Computed values

* GaAl4N5 (I4/m), Hg substituting for Ga, 1 in 4: PBEsol (remark: doubtful: the moment doesn't fit the electron count, so bands are partly filled on this k-mesh) net spin moment of the cell 0.629 μB, largest spin moment on one atom 0.101 μB
* UO2F2, F-site S in a sheet, 1/14 substitution: r2SCAN net spin moment of the cell 1 μB, largest spin moment on one atom 0.674 μB
* rutile MgF2, F-site Se, -1% (001) epitaxial strain, dopant fraction 1/16: LDA net spin moment of the cell 1 μB, largest spin moment on one atom 0.364 μB
* monoclinic CrMnF5 (#15), Cr-site Cd, 25% Cd-doped: LC-ωPBE net spin moment of the cell 28 μB, largest spin moment on one atom 4.425 μB
* GdVO4 (I41/amd), Zr substituting for Gd, 1 in 6: vdW-DF2 (remark: doubtful) net spin moment of the cell 34.81 μB, largest spin moment on one atom 6.752 μB
* triclinic Bi2MnTe4 (#2), neutral Bi on the Te site (site 3 of 4), 28-atom supercell: optPBE-vdW (remark: not the ground state) net spin moment of the cell 19 μB, largest spin moment on one atom 4.180 μB
* monoclinic Sn2OF5 (#12), O-site N, 1/4 substitution: RS-DDH net spin moment of the cell 1 μB
* orthorhombic Al6Ni4CoRh (#25), neutral missing Ni atom (site 4 of 4), 24-atom supercell: rMS-RPBEl (remark: doubtful) net spin moment of the cell 1.923 μB
* YLuF6 (Fm-3m), neutral Y interstitial, 32-atom cell: LAK net spin moment of the cell 1 μB, largest spin moment on one atom 0.364 μB
* rhombohedral PbLi2F6 (#146), neutral missing F atom (site 2 of 2), 36-atom supercell: r2SCAN net spin moment of the cell 1 μB, largest spin moment on one atom 0.180 μB
* tetragonal TiSiC2 (#115), C-site P, 12.5% P-doped: SOGGA (remark: doubtful) net spin moment of the cell 0.125 μB, largest spin moment on one atom 0.023 μB
* HMnOCl (Cmc21), Zn substituting for Mn, 1 in 8: PBEsol net spin moment of the cell 5 μB, largest spin moment on one atom 4.245 μB